Calculated properties

According to ωB97M-V//r2SCAN+rVV10, the reaction O-Zr(NMe2)3* + NH2 → O-Zr(NMe2)2(NMeCH2)* + NH3 (hydrogen abstraction by a radical; following O-H* + Zr(NMe2)4 → O-Zr(NMe2)3* + HNMe2; the grafted Zr is bonded to one O and one OH of the surface) on α-cristobalite SiO2(101) surface with a single-silanol density of 4.9 nm⁻² (surface cell area 1.63 nm²) (remark: not checked against measurements; the starting surface has a lower form) has a binding energy before reaction (negative if bound) of -0.02 eV, an E(separated products) − E(separated reactants) of -0.96 eV, a reaction energy to the adsorbed product state, referenced to the separated reactants, before desorption of -1.11 eV and an energy cost of desorbing the gaseous product from the surface of 0.14 eV.